DFT results

triclinic Be2HgRb2Br6 [P-1, No. 2] | r2SCAN+rVV10 | modulus of the beryllium nuclear quadrupole coupling e²Qq/h 0.377 MHz | highest NQR transition frequency for Be 0.217 MHz
triclinic C20H24Br2N8O6S2 [P-1, No. 2] | r2SCAN+rVV10 | minimum H–N interatomic distance 1.01 angstrom | minimum C–H interatomic distance 1.08 angstrom | shortest N–N distance 1.26 angstrom | minimum C–N interatomic distance 1.33 angstrom | shortest C–C distance 1.38 angstrom | minimum O–S interatomic distance 1.46 angstrom
monoclinic Pt8Ni2Fe [C2/m, No. 12] | r2SCAN | minimum Ni–Pt interatomic distance 2.64 angstrom | minimum Fe–Pt interatomic distance 2.68 angstrom
tetragonal Al2ZnAg9 [P4/mmm, No. 123] | r2SCAN | electric field gradient (EFG) Vzz at zinc nuclei 0.36 ×10²¹ V/m² | quadrupole asymmetry parameter for zinc 0.00 | modulus of the zinc nuclear quadrupole coupling e²Qq/h 1.07 MHz | highest NQR transition frequency for Zn 0.322 MHz | electric field gradient (EFG) Vzz at aluminum nuclei -0.05 ×10²¹ V/m² | quadrupole asymmetry parameter for aluminum 0.00
SrPtAg [P21/c] | r2SCAN | Fermi-level density of states g(EF) in the presence of SOC 0.26 per eV per atom
Zr3Ru2In [P4/mmm] | r2SCAN | imaginary part of the interband dielectric function at 3 eV 17 | imaginary part of the interband dielectric function at 5 eV 14
Mg4AgGa2 [Cmmm] | r2SCAN | electric field gradient (EFG) Vzz at silver nuclei 0.98 ×10²¹ V/m² | quadrupole asymmetry parameter for silver 0.61 | electric field gradient (EFG) Vzz at gallium nuclei 2.37 ×10²¹ V/m² | quadrupole asymmetry parameter for gallium 0.36 | modulus of the gallium nuclear quadrupole coupling e²Qq/h 9.78 MHz | highest NQR transition frequency for Ga 5.00 MHz
Pt3CuZn4 [I4/mmm] | r2SCAN | imaginary part of the interband dielectric function at 0.5 eV 51 | imaginary part of the interband dielectric function at 0.75 eV 32 | imaginary part of the interband dielectric function at 1 eV 28 | imaginary part of the interband dielectric function at 1.25 eV 19 | imaginary part of the interband dielectric function at 1.5 eV 15 | imaginary part of the interband dielectric function at 2 eV 11